Calculations on CuHf$_2$Sb$_3$ in P$\bar{4}$m2 with MACE-MPA-0 (machine-learned potential) yield a heat of formation of -0.37 eV atom⁻¹.
Calculations on CuGa2Te4 in P-42m with HSE06 (remark: doubtful: it includes the strain energy of another functional's geometry) yield a heat of formation of -0.32 eV atom⁻¹.
With PET-OMAD-S (machine-learned potential), we obtain for Au$_2$Ag$_6$Sb in Immm a heat of formation of 0.02 eV atom⁻¹.
Calculations on SrNiGa$_6$ in P4/mmm with r2SCAN yield a heat of formation of -0.42 eV atom⁻¹.
With PBEsol, we obtain for Ce2HfO6 in P-3m1 a heat of formation of -3.47 eV atom⁻¹.
With PBEsol, we obtain for CaTiIrAl in P$\bar{4}$2m a heat of formation of -0.35 eV atom⁻¹.
Calculations on lead sulfide in I4/mmm with r2SCAN+rVV10 yield a heat of formation of -0.72 eV atom⁻¹. As measured, PbS (Fm-3m) has a formation enthalpy of -98.32 kJ/mol (single crystal, 298.15 K).
Calculations on InAl$_2$B$_5$N$_8$ in P3m1 with HSE06+D3(BJ) yield a heat of formation of -0.19 eV atom⁻¹.
With HSE06, we obtain for Ru$_5$Co$_2$Ni$_5$ in C2/m (remark: doubtful: it includes the strain energy of another functional's geometry) a heat of formation of 0.16 eV atom⁻¹.
Calculations on Ta$_2$CoSi$_2$ in P4/mbm with PBEsol yield a heat of formation of -0.54 eV atom⁻¹.
Calculations on Ti$_2$HfC in P6$_3$/mmc with OFR2 yield a heat of formation of -0.53 eV atom⁻¹.
With PBEsol, we obtain for Ta$_4$CoFe$_3$ in P4/mmm a heat of formation of -0.16 eV atom⁻¹.
With MACE-MPA-0 (machine-learned potential), we obtain for CsGeSbCl6 in P312 a heat of formation of -1.25 eV atom⁻¹.
Calculations on orthorhombic Mn<sub>2</sub>WMgB<sub>4</sub> in Pmmm, no. 47 with r2SCAN yield a heat of formation of -0.18 eV atom⁻¹.
Calculations on CdHg3S2Te2 in R3m with PBEsol yield a heat of formation of -0.18 eV atom⁻¹.
Calculations on PbAl$_2$ZrO$_6$ in R32 with LAK yield a heat of formation of -2.83 eV atom⁻¹.
With PBEsol, we obtain for BaAg$_2$GeSSe$_3$ in P1 a heat of formation of -0.72 eV atom⁻¹.
Calculations on Au$_2$CuIn$_4$ in R$\bar{3}$m with r2SCAN+rVV10 yield a heat of formation of -0.20 eV atom⁻¹.
With PET-OMat-S (machine-learned potential), we obtain for NpMn$_2$ in Fd$\bar{3}$m a heat of formation of 0.09 eV atom⁻¹.
With r2SCAN, we obtain for Mn$_3$Ni$_2$ in P4/mmm (remark: doubtful: it relaxed to a cell whose proportions differ from the given one's by over 8%) a heat of formation of -0.22 eV atom⁻¹.
With PET-OMat-S (machine-learned potential), we obtain for Co$_3$Cu$_7$ in C2/m a heat of formation of 0.16 eV atom⁻¹.
Calculations on C$_{10}$H$_8$Br$_2$F$_2$Sb$_2$Pt in P$\bar{1}$ with HSE06 (remark: doubtful: it includes the strain energy of another functional's geometry) yield a heat of formation of -0.01 eV atom⁻¹.
With OFR2, we obtain for Zr$_3$VGa$_2$C$_2$ in P$\bar{3}$m1 (remark: doubtful: it includes the strain energy of another functional's geometry) a heat of formation of -0.71 eV atom⁻¹.
With PET-OMat-S (machine-learned potential), we obtain for LaCo$_2$Ga$_2$ in P4/nmm a heat of formation of -0.36 eV atom⁻¹.
Calculations on RuCo$_3$Al$_4$ in P4/mmm with r2SCAN yield a heat of formation of -0.60 eV atom⁻¹.
With r2SCAN, we obtain for ZnIrCl$_6$ in R$\bar{3}$ a heat of formation of -0.79 eV atom⁻¹.
With SCAN+rVV10, we obtain for AgCl$_4$ in C2/m (remark: doubtful: it includes the strain energy of another functional's geometry) a heat of formation of -0.33 eV atom⁻¹.
Calculations on Ag2BiSbO4 in C2 with MACE-MPA-0+D3(BJ) (machine-learned potential) (remark: doubtful: it relaxed to a cell whose proportions differ from the given one's by over 8%) yield a heat of formation of -0.95 eV atom⁻¹.
With LDA, we obtain for As$_3$SeS$_2$Cl$_3$ in P1 (P1 ordering, 33% unlike pairs) (remark: doubtful: it includes the strain energy of another functional's geometry) a heat of formation of -0.53 eV atom⁻¹.
Calculations on Zr$_2$AlC MAX phase with r2SCAN yield a heat of formation of -0.78 eV atom⁻¹.
With TM, we obtain for Ba3SrFe2O9 in P-3m1 (remark: doubtful: it includes the strain energy of another functional's geometry) a heat of formation of -2.21 eV atom⁻¹.
Calculations on CsRbHg$_4$As$_2$ in Pmm2 with MACE-MPA-0 (machine-learned potential) yield a heat of formation of -0.14 eV atom⁻¹.